Computed values

compound  symmetry  functional  result
tetragonal BrIO₂Sr₂Zn  No. 107  r2SCAN+rVV10  average Bader volume of Sr 17.2 Å^3; average Bader volume of Zn 10.1 Å^3; average Bader volume of O 13.5 Å^3; average Bader volume of I 43.9 Å^3; average Bader volume of Br 34.6 Å^3
hexagonal Au₃Mg₂Zr₃  No. 193  DFT (r2SCAN)  Fermi-level DOS projected onto Zr 4d orbitals (per eV per Zr atom) 0.82; Fermi-level DOS projected onto Au 5d orbitals (per eV per Au atom) 0.086
triclinic Cl₄GaHg₂Na  No. 1  r2SCAN+rVV10  dNN(Ga–Cl) 2.18 angstrom; dNN(Na–Cl) 2.74 angstrom; dNN(Na–Hg) 3.11 angstrom
rhombohedral Ag₆F₁₂Ta  No. 148  DFT (r2SCAN)  electronic density of states N(EF) with SO coupling 0.34 per eV per atom
trigonal ordered Sr₀.₅Ca₀.₅NiAs  No. 164  DFT (r2SCAN)  elastic constant C11 160 GPa; elastic constant C12 71.0 GPa; elastic constant C13 42.3 GPa; elastic constant C33 101 GPa; elastic constant C44 36.5 GPa; elastic constant C14 2.0 GPa
AgCuAs2O6  C2/c  r2SCAN+SOC  spin splitting of the valence band 0.00 meV; valence-band spin-splitting strength αv 0.00 eV Å; magnitude of the conduction-band spin splitting 0.00 meV; spin-splitting parameter α of the conduction band 0.00 eV Å
tetragonal Br₂CaClRb  No. 127  r2SCAN+rVV10  dNN(Ca–Cl) 2.69 angstrom; dNN(Ca–Br) 2.85 angstrom; dNN(Rb–Br) 3.46 angstrom
orthorhombic BBa₃S₇V  No. 62  hybrid DFT (HSE06)  calculated minimum direct band gap 2.26 eV; calculated energy gap including spin-orbit interaction 2.24 eV
tetragonal Ga₃GeLa₂Ni₄  No. 115  DFT (r2SCAN)  Ge 4p orbital occupancy per atom 2.9; normalized first moment of the occupied Ge 4p projected density of states about EF -3.21 eV
tetragonal Ga₃PdRu₂  No. 123  DFT (r2SCAN)  electric field gradient Vzz at Ru 1.75 ×10²¹ V/m²; ruthenium electric field gradient (EFG) asymmetry parameter 0.00; modulus of the ruthenium nuclear quadrupole coupling e²Qq/h 19.5 MHz; frequency of the uppermost Ru NQR line 5.85 MHz; electric field gradient Vzz at Pd -5.63 ×10²¹ V/m²; palladium electric field gradient (EFG) asymmetry parameter 0.00
monoclinic AsI₇Tl₄  No. 12  r2SCAN+rVV10  atomic volume 40.5 Å³ per atom
orthorhombic AgGeLa₂Se₅  No. 36  r2SCAN+rVV10  normalized first moment of the occupied Ge 4s projected density of states about EF -8.88 eV; Ge 4p orbital occupancy per atom 2.2; Se 4p orbital occupancy per atom 4.6; normalized first moment of the occupied Se 4p projected density of states about EF -3.51 eV